zinc blende SZn in F-43m, Er_Zn
functional: r²SCAN
Bader charge of the Er atom in charge state +1: 1.92 e

hexagonal CdS, Er_Cd
functional: r2SCAN+rVV10
Bader charge of the Er atom in charge state +1: 1.94 e

ordered Ga0.5Al0.5Sb in P-4m2, Er_Al, alloy with ordered site occupancies
functional: r2SCAN+rVV10
Bader charge of the Er atom in charge state 0: 1.60 e

rhombohedral BaO3Ti, Er_Ti
functional: r²SCAN
Bader charge of the Er atom in charge state +1: 2.14 e
Bader charge of the Er atom in charge state -1: 2.13 e

ordered Hf0.5Zr0.5O2 in P2_1, Er_Zr, alloy with ordered site occupancies
functional: r²SCAN
Bader charge of the Er atom in charge state +1: 2.22 e
Bader charge of the Er atom in charge state -1: 2.21 e

MgAl2O4 spinel in Fd-3m, Er on Al's site
functional: r²SCAN
Bader charge of the Er atom in charge state 0: 2.12 e